SrRu₂BGe₂ [P4/mmm, No. 123]; r2SCAN; mean atomic volume 17 Å3/atom